formula & method & Al–Cl distance in the transition state, breaking bond [angstrom] & abs(ν_imag) at the TS, rigid slab [1/cm] & net charge on the adsorbate at the saddle point (Bader partitioning) [e] & zero-point energy correction to the forward activation energy [eV] \\
\hline
surface dissociation step Al(C2H5)3Cl* + * → Al(C2H5)3* + Cl* on Al/Ir-terminated IrAl(110) & rev-vdW-DF2 & 2.84 & 61 & -0.07 & 0.00 \\